HgCu2O4 (I4_1/a, No. 88) was studied in r2SCAN meta-GGA, where its a-axis thermal pressure coefficient at 300 K equals 3.7 MPa/K, its b-axis thermal pressure coefficient at 300 K equals 3.7 MPa/K and its thermal pressure coefficient along the c axis at 300 K equals 3.6 MPa/K.
Electrons in CuScTiS4 (Imma) was studied in r2SCAN+SOC (remark: The undoped crystal's own electrons and holes change the coefficient by 10 μV/K or more up to 10²⁰ per cm³ at 300 K, up to 10²⁰ at 600 K and up to 10²¹ at 900 K, and the second set's often at heavier doping and lower temperature too. Those values, of which some even have their sign reversed, hang on the overlap, and on giving electrons and holes the same relaxation time. r2SCAN can close a real gap. HSE06 gives these bands a gap of 0.34 eV), where its thermoelectric power (TEP) at 900 K with doping of 1e+18 per cubic centimetre equals 38 μV K⁻¹, its thermoelectric power (TEP) at 900 K with doping of 1e+19 per cubic centimetre equals 33 μV K⁻¹, its thermoelectric power (TEP) at 900 K with doping of 1e+20 per cubic centimetre equals -12 μV K⁻¹ and its thermoelectric power (TEP) at 900 K with doping of 1e+21 per cubic centimetre equals -108 μV K⁻¹.
bismuth zinc titanate (Cm, No. 8) was studied in r2SCAN+SOC, where its undoped electrical conductivity over relaxation time at 900 K equals 0.0010 ×10¹⁸ per Ω m s.
Within r2SCAN meta-GGA, WCu6SiS8 (P6_3mc, No. 186) is found to have a root-mean-square displacement of Cu along one axis at 0 K of 0.050 Å, a root-mean-square displacement of W along one axis at 0 K of 0.030 Å, a root-mean-square displacement of Si along one axis at 0 K of 0.047 Å and a root-mean-square displacement of S along one axis at 0 K of 0.049 Å.
Within HSE06+SOC, valence-band holes in CdMgTe2 (Cm, No. 8) is found to have a highest power factor normalised by the relaxation time at 300 K of 7.0 ×10¹⁰ W/(m K² s), a highest power factor normalised by the relaxation time at 600 K of 19 ×10¹⁰ W/(m K² s) and a highest power factor normalised by the relaxation time at 900 K of 32 ×10¹⁰ W/(m K² s).
GaSr3Na3P4 (P6_3mc, No. 186) was studied in r2SCAN+rVV10, where its mean vibrational wavenumber of the Na sublattice equals 150 cm^-1, its mean vibrational wavenumber of the Sr sublattice equals 113 cm^-1, its mean vibrational wavenumber of the Ga sublattice equals 166 cm^-1 and its mean vibrational wavenumber of the P sublattice equals 217 cm^-1.
Within r2SCAN meta-GGA, Ca2Se3O8 (P-1, No. 2) (at 300 K) is found to have a κ_lat (a axis) of 1.7 W/(m·K), a κ_L,b of 1.1 W/(m·K) and a κ_ph ∥ c of 1.5 W/(m·K).
Within r2SCAN+rVV10, MnSb4SeS6 (C2/m, No. 12) (remark: has imaginary modes) is found to have a softest phonon mode frequency (negative if unstable) of -48 cm^-1, a maximum phonon frequency of 335 cm^-1 and a frequency of the highest longitudinal optical (LO) mode at the Γ point of 335 cm^-1.
SrV2P4O14 (P-1, No. 2) (at 300 K) was studied in r2SCAN+U, where its median heat-carrier MFP equals 6.1 nm, its median speed of heat-carrying phonons equals 2.6 km s⁻¹ and its κ-weighted median phonon relaxation time equals 2.4 ps.
Within r2SCAN meta-GGA, TiCu4Se4 (I-42m, No. 121) (at 300 K) is found to have a 50% thermal conductivity accumulation frequency at 100 nm grain size of 40 cm^-1 and a 90% thermal conductivity accumulation frequency at 100 nm grain size of 72 cm^-1.
Within r2SCAN meta-GGA, BiCu3Se4 (I-42m) is found to have a Cu–Se nearest-neighbor distance of 2.39 Å and a Bi–Se nearest-neighbor distance of 2.75 Å.
Within r2SCAN meta-GGA, AgCu2SbSe4 (I-42m) is found to have a root-mean-square displacement of Ag along one axis at 298 K of 0.174 Å, a root-mean-square displacement of Cu along one axis at 298 K of 0.155 Å, a root-mean-square displacement of Sb along one axis at 298 K of 0.108 Å and a root-mean-square displacement of Se along one axis at 298 K of 0.125 Å.